Computed values

Ni3S2 (R32) was studied in DFT-r2SCAN, where its density of states N(E) averaged over approximately EF ± 0.2 eV equals 0.397 states/eV per atom, its Drude ħω_p (rms average over x, y and z) equals 3.182 eV, its intraband plasma frequency ωp (E ∥ ab) equals 3.157 eV, its ωp ∥ c equals 3.231 eV, its ρ × λ (directional average) equals 18.35 10⁻¹⁶ Ω m² and its in-plane ρλ product equals 18.71 10⁻¹⁶ Ω m².

Within DFT (LDA), Ti2ZnSn (I4/mmm, no. 139) is found to have a density of states N(E) averaged over approximately EF ± 0.2 eV of 0.740 states/eV per atom and an average Fermi velocity of 3.369 10⁵ m/s.

Within DFT-r2SCAN, PtIn6 (P4/mmm) (remark: doubtful) is found to have a density of states N(E) averaged over approximately EF ± 0.2 eV of 0.447 states/eV per atom.

Within r2SCAN+D3(BJ), Na2Ga2S3Se (R3m) is found to have a density of states N(E) averaged over approximately EF ± 0.2 eV of 0.682 states/eV per atom.

Within rMS-RPBEl, ZrIrPtNi (Pmmm) (remark: doubtful: the cells may be in different spin or electronic states, so their differences needn't come from the stated change) is found to have a density of states N(E) averaged over approximately EF ± 0.2 eV of 0.528 states/eV per atom and an average Fermi velocity of 3.570 10⁵ m/s.

Within revTPSS, Ni6Cu2C (Fm-3m, no. 225) is found to have a density of states N(E) averaged over approximately EF ± 0.2 eV of 1.012 states/eV per atom.

TiIr2In (Fm-3m, no. 225) was studied in DFT-r2SCAN, where its density of states N(E) averaged over approximately EF ± 0.2 eV equals 1.158 states/eV per atom and its average Fermi velocity equals 2.126 10⁵ m/s.

Pd5Pt (P4/mmm, no. 123) was studied in WC, where its density of states N(E) averaged over approximately EF ± 0.2 eV equals 2.071 states/eV per atom.